{"compound": "Tl2P2S6", "space_group": "Immm", "method": "r2SCAN with independent particles and optB86b-vdW's gap, where absorption reaches 1 per μm", "threshold energy hν for an absorption coefficient of 1 per micron [eV]": 1.82}
{"compound": "Hf2Ge2Te5Se", "space_group": "Cm, No. 8", "system": "gap: G0W0, wavelength: 1064, thickness: 500", "method": "r2SCAN+rVV10 with independent particles and G0W0's gap, where absorption reaches 1 per μm", "remark": "0.32 eV above the gap", "threshold energy hν for an absorption coefficient of 1 per micron [eV]": 0.98}
{"compound": "Te3Cl2", "space_group": "P21/c", "method": "an independent-particle absorption spectrum (r2SCAN+D4, shifted to HSE06's gap)", "remark": "by direct transitions alone, 0.07 eV above the indirect gap", "threshold energy hν for an absorption coefficient of 1 per micron [eV]": 2.03}
{"compound": "RaTeI", "space_group": "P4bm", "system": "gap: own, wavelength: 589, thickness: 500", "method": "r2SCAN with independent particles and r2SCAN's gap, where absorption reaches 1 per μm", "remark": "by direct transitions alone, 0.05 eV above the indirect gap", "threshold energy hν for an absorption coefficient of 1 per micron [eV]": 1.23}
{"compound": "Cs2CuSbCl6", "space_group": "Fm-3m", "method": "r2SCAN+rVV10 with independent particles and HSE06's gap, where absorption reaches 1 per μm", "remark": "by direct transitions alone, 1.17 eV above the indirect gap", "threshold energy hν for an absorption coefficient of 1 per micron [eV]": 2.83}
{"compound": "Be(OH)F", "space_group": "Pna21, No. 33", "system": "gap: G0W0, wavelength: 157, thickness: 500", "method": "r2SCAN+rVV10 with independent particles and G0W0's gap, where absorption reaches 1 per μm", "remark": "by direct transitions alone, 0.11 eV above the indirect gap", "threshold energy hν for an absorption coefficient of 1 per micron [eV]": 11.50}
{"compound": "dipotassium ditelluride (KTe)", "space_group": "P-62m, No. 189", "method": "an independent-particle absorption spectrum (r2SCAN, shifted to HSE06's gap)", "remark": "by direct transitions alone, 2.06 eV above the indirect gap", "threshold energy hν for an absorption coefficient of 1 per micron [eV]": 3.09}
{"compound": "BaSnTeS", "space_group": "P4mm, No. 99", "method": "r2SCAN+rVV10 with independent particles and HSE06's gap, where absorption reaches 1 per μm", "remark": "by direct transitions alone, 0.13 eV above the indirect gap", "threshold energy hν for an absorption coefficient of 1 per micron [eV]": 0.90}
{"compound": "LiAlSi", "space_group": "F-43m, No. 216", "method": "r2SCAN with independent particles and HSE06's gap, where absorption reaches 1 per μm", "remark": "by direct transitions alone, 1.81 eV above the indirect gap", "threshold energy hν for an absorption coefficient of 1 per micron [eV]": 2.29}
{"compound": "silver tungstate (Ag2WO4)", "space_group": "P1, No. 1", "system": "gap: HSE06, wavelength: 589, thickness: 500", "method": "r2SCAN with independent particles and HSE06's gap, where absorption reaches 1 per μm", "remark": "0.70 eV above the gap", "threshold energy hν for an absorption coefficient of 1 per micron [eV]": 3.71}
{"compound": "Ba3LuSb2O9", "space_group": "Immm, No. 71", "system": "gap: G0W0, wavelength: 297, thickness: 500", "method": "r2SCAN with independent particles and G0W0's gap, where absorption reaches 1 per μm", "remark": "by direct transitions alone, 0.14 eV above the indirect gap", "threshold energy hν for an absorption coefficient of 1 per micron [eV]": 3.50}
{"compound": "Sr2NbN3", "space_group": "Cmc21, No. 36", "method": "r2SCAN with independent particles and HSE06's gap, where absorption reaches 1 per μm", "remark": "by direct transitions alone, 0.26 eV above the indirect gap", "threshold energy hν for an absorption coefficient of 1 per micron [eV]": 3.67}
{"compound": "K2Na3Au5H15", "space_group": "C2/m", "method": "an independent-particle absorption spectrum (r2SCAN, shifted to HSE06's gap)", "remark": "by direct transitions alone, 0.07 eV above the indirect gap", "threshold energy hν for an absorption coefficient of 1 per micron [eV]": 1.34}
{"compound": "Na4AsH", "space_group": "I41/a, No. 88", "method": "r2SCAN with independent particles and r2SCAN's gap, where absorption reaches 1 per μm", "remark": "by direct transitions alone, 0.16 eV above the indirect gap", "threshold energy hν for an absorption coefficient of 1 per micron [eV]": 1.57}
{"compound": "Ca4YO4N", "space_group": "I4/mmm, No. 139", "method": "r2SCAN+rVV10 with independent particles and HSE06's gap, where absorption reaches 1 per μm", "threshold energy hν for an absorption coefficient of 1 per micron [eV]": 2.01}
{"compound": "HfGeTe4", "space_group": "Cmc21", "method": "r2SCAN+rVV10 with independent particles and r2SCAN+rVV10's gap, where absorption reaches 1 per μm", "remark": "by direct transitions alone, 0.42 eV above the indirect gap", "threshold energy hν for an absorption coefficient of 1 per micron [eV]": 0.92}
{"compound": "NaCaNbS4", "space_group": "Pnma, No. 62", "method": "r2SCAN+rVV10 with independent particles and HSE06's gap, where absorption reaches 1 per μm", "remark": "by direct transitions alone, 0.10 eV above the indirect gap", "threshold energy hν for an absorption coefficient of 1 per micron [eV]": 3.27}
{"compound": "potassium tritelluride (K2Te3)", "space_group": "Immm, No. 71", "method": "r2SCAN+rVV10 with independent particles and HSE06's gap, where absorption reaches 1 per μm", "remark": "by direct transitions alone, 0.47 eV above the indirect gap", "threshold energy hν for an absorption coefficient of 1 per micron [eV]": 1.75}
{"compound": "antifluorite potassium selenide", "space_group": "Fm-3m, No. 225", "method": "r2SCAN with independent particles and HSE06's gap, where absorption reaches 1 per μm", "remark": "by direct transitions alone, 0.12 eV above the indirect gap", "threshold energy hν for an absorption coefficient of 1 per micron [eV]": 3.13}
{"compound": "Hg3Ta2O2F8", "space_group": "P21/c, No. 14", "method": "r2SCAN+rVV10 with independent particles and HSE06's gap, where absorption reaches 1 per μm", "threshold energy hν for an absorption coefficient of 1 per micron [eV]": 2.84}
{"compound": "Ca2BCF3", "space_group": "Pcca", "method": "r2SCAN+rVV10 with independent particles and HSE06's gap, where absorption reaches 1 per μm", "remark": "by direct transitions alone, 0.07 eV above the indirect gap", "threshold energy hν for an absorption coefficient of 1 per micron [eV]": 1.79}
{"compound": "paraelectric SbSI", "space_group": "Pnma", "method": "r2SCAN+rVV10 with independent particles and r2SCAN+rVV10's gap, where absorption reaches 1 per μm", "remark": "by direct transitions alone, 0.11 eV above the indirect gap", "threshold energy hν for an absorption coefficient of 1 per micron [eV]": 2.00}
{"compound": "Sr3ScSbSe3", "space_group": "P4/mmm", "method": "r2SCAN+rVV10 with independent particles and HSE06's gap, where absorption reaches 1 per μm", "threshold energy hν for an absorption coefficient of 1 per micron [eV]": 0.51}
{"compound": "ScAlNb2N4", "space_group": "P-3m1, No. 164", "method": "r2SCAN+rVV10 with independent particles and HSE06's gap, where absorption reaches 1 per μm", "remark": "by direct transitions alone, 0.09 eV above the indirect gap", "threshold energy hν for an absorption coefficient of 1 per micron [eV]": 1.02}
{"compound": "K2NaPO4", "space_group": "I-4, No. 82", "system": "gap: HSE06, wavelength: 589, thickness: 500", "method": "r2SCAN+rVV10 with independent particles and HSE06's gap, where absorption reaches 1 per μm", "remark": "by direct transitions alone, 1.25 eV above the indirect gap", "threshold energy hν for an absorption coefficient of 1 per micron [eV]": 7.28}
{"compound": "CsCuO2", "space_group": "Cmcm, No. 63", "method": "r2SCAN with independent particles and HSE06's gap, where absorption reaches 1 per μm", "remark": "by direct transitions alone, 0.41 eV above the indirect gap", "threshold energy hν for an absorption coefficient of 1 per micron [eV]": 3.43}
{"compound": "Y6Cu3I25", "space_group": "Cm, No. 8", "system": "gap: HSE06, wavelength: 589, thickness: 500", "method": "r2SCAN+rVV10 with independent particles and HSE06's gap, where absorption reaches 1 per μm", "remark": "by direct transitions alone, 0.36 eV above the indirect gap", "threshold energy hν for an absorption coefficient of 1 per micron [eV]": 1.82}
{"compound": "InSiTe3", "space_group": "R-3", "system": "gap: HSE06, wavelength: 589, thickness: 50", "method": "r2SCAN+rVV10 with independent particles and HSE06's gap, where absorption reaches 1 per μm", "remark": "by direct transitions alone, 0.15 eV above the indirect gap", "threshold energy hν for an absorption coefficient of 1 per micron [eV]": 1.48}
{"compound": "Sr(N3)Cl", "space_group": "P21/m", "system": "gap: HSE06, wavelength: 589, thickness: 500", "method": "r2SCAN+rVV10 with independent particles and HSE06's gap, where absorption reaches 1 per μm", "remark": "by direct transitions alone, 0.21 eV above the indirect gap", "threshold energy hν for an absorption coefficient of 1 per micron [eV]": 5.78}
{"compound": "(POBr3)(Br2)3", "space_group": "P63", "method": "an independent-particle absorption spectrum (r2SCAN+D4, shifted to HSE06's gap)", "threshold energy hν for an absorption coefficient of 1 per micron [eV]": 3.27, "ion-clamped dielectric constant within the independent-particle approximation (IPA)": 3.69, "long-wavelength birefringence in the independent-particle approximation": 0.414, "n(0) (IPA)": 1.92, "Abbe no.": 10.8, "calculated optical absorption edge minus bandgap [eV]": 0.25}
{"compound": "tin tungstate (SnWO4)", "space_group": "P21/c, No. 14", "method": "r2SCAN+rVV10 with independent particles and HSE06's gap, where absorption reaches 1 per μm", "remark": "by direct transitions alone, 0.06 eV above the indirect gap", "threshold energy hν for an absorption coefficient of 1 per micron [eV]": 3.27}
{"compound": "Zn2GeS4", "space_group": "I-4, No. 82", "method": "r2SCAN with independent particles and HSE06's gap, where absorption reaches 1 per μm", "threshold energy hν for an absorption coefficient of 1 per micron [eV]": 3.16}